DFT results

formula; space group; method; result
Ca-Mg-Ag compound Ca₂Mg₅Ag₅; Pmmm, No. 47; r2SCAN; "Ca 3d PDOS at EF (states/eV/Ca atom) 0.59; Ag 4d PDOS at EF (states/eV/Ag atom) 0.030"
calcium scandium tantalum nitride Ca₃Sc₂TaN₆; C2/m, No. 12; r2SCAN; "Ca 3d PDOS at EF (states/eV/Ca atom) 0.12; Sc 3d PDOS at EF (states/eV/Sc atom) 0.068; Ta 5d PDOS at EF (states/eV/Ta atom) 0.051; N 2p PDOS at EF (states/eV/N atom) 0.66"